Simulation summary

compound  system  functional  remark  log_10 of the per-bond second-order Eyring rate constant (M⁻¹ s⁻¹) at 25 °C in the dilute limit
Si–C bond cleavage by aqueous OH⁻ in the low-k organosilicate cluster model SiF3-CH3  microsolvated with 1 extra H2O, 1 mol·L⁻¹ etchant, associative (via adduct)  ωB97M-V/SMD//B3LYP-D4  this method missed its lab check; with so few waters the barrier may be far off  0.4